Simulation summary

| crystal | method | remark | relative stability of substitutional Re (energy above the lowest-energy Re state there) [eV] |
|---|---|---|---|
| diffusion of rhenium in bulk iridium | GGA-PBEsol | the same calculation in r2SCAN missed its lab check | 0.00 |